Computed values

| crystal | symmetry | system | theory | remark | surface energy [J/m2] |
|---|---|---|---|---|---|
| CrNbCN | R3m | (11-20)-oriented surface, slab thickness = 6.1 Å | PET-OMat-S (machine-learned potential) | - | 2.1 |
| Fe5Co3PtNi | P4mm | (110)-oriented surface, slab thickness = 7.7 Å | PBEsol | - | 2.6 |
| Hf2RuSi2 | C2/m | (010)-oriented surface, slab thickness = 6.0 Å | PET-OMAD-S (machine-learned potential) | - | 2.5 |
| MnHgSe2 | R-3m | (11-20)-oriented surface, slab thickness = 6.7 Å | HSE06 | doubtful: it includes the strain energy of another functional's geometry | 0.3 |
| SrCaPtAu | F-43m | (110)-oriented surface, slab thickness = 5.1 Å | r²SCAN+rVV10 | doubtful: it includes the strain energy of another functional's geometry | 0.7 |
| SrReF6 | Fm-3m | (110)-oriented surface, slab thickness = 9.2 Å | SevenNet-0+D3(BJ) (machine-learned potential) | - | 0.5 |
| SrTe2 | I4/mcm | (100)-oriented surface, slab thickness = 10.4 Å | r²SCAN+SOC | doubtful: it includes the strain energy of another functional's geometry | 0.4 |
| CoAuSn6 | R-3 | (10-10)-oriented surface, slab thickness = 9.1 Å | PBEsol | doubtful: the cells may differ in a second way, such as a distortion that only some of them made, so their differences needn't come from the stated change | 0.5 |
| HfTi2Si2 | P4/mbm | (101)-oriented surface, slab thickness = 9.0 Å | r²SCAN+SOC | doubtful: it includes the strain energy of another functional's geometry | 2.4 |
| PtAu3 | Pmmm | (110)-oriented surface, slab thickness = 7.0 Å | HSE06 | doubtful: it includes the strain energy of another functional's geometry | 1.0 |
| Ba2Rh | P-3m1 | (11-20)-oriented surface, slab thickness = 4.4 Å | PET-MAD-S 1.6 (machine-learned potential) | - | 0.3 |
| LaAu2GaSi | P4/nmm | (100)-oriented surface, slab thickness = 8.7 Å | PET-MAD-S 1.6 (machine-learned potential) | - | 1.1 |